{"formula": "Cu2Co2PtNi", "sg": "P4/mmm", "xc": "WC", "density of states within about 0.2 eV of the Fermi level [states/eV per atom]": 1.159, "spin polarisation near the Fermi level [%]": -70.39, "largest spin moment on one atom [μB]": 1.669}
{"formula": "Hf2MoNi", "sg": "P4/mmm, #123", "case": "lattice fixed to that of Hf2MoPd", "xc": "HSE", "density of states within about 0.2 eV of the Fermi level [states/eV per atom]": 0.608, "mean Fermi velocity [10⁵ m/s]": 4.841}
{"formula": "ScGeS", "sg": "P4/nmm, #129", "case": "lattice fixed to that of YGeS", "xc": "optB88-vdW", "density of states within about 0.2 eV of the Fermi level [states/eV per atom]": 0.403}
{"formula": "Ta4Nb3", "sg": "P6/mmm, #191", "case": "-3.6% (0001) biaxial strain", "xc": "GGA-PBEsol", "density of states within about 0.2 eV of the Fermi level [states/eV per atom]": 0.805, "energy relative to the unstrained cell [meV/atom]": 58.19, "mean in-plane stress, positive in tension [GPa]": -15.79}
{"formula": "TiW2Sn", "sg": "Ama2, #40", "xc": "revTPSS", "density of states within about 0.2 eV of the Fermi level [states/eV per atom]": 0.431}
{"formula": "Y2Cu2Te", "sg": "P-6m2, #187", "xc": "WC", "density of states within about 0.2 eV of the Fermi level [states/eV per atom]": 0.626}
{"formula": "Sr2PdPtGe6", "sg": "Amm2, #38", "xc": "r²SCAN", "density of states within about 0.2 eV of the Fermi level [states/eV per atom]": 0.354}
{"formula": "CaMgAu2Si", "sg": "I-4m2", "xc": "HSEsol", "density of states within about 0.2 eV of the Fermi level [states/eV per atom]": 0.433}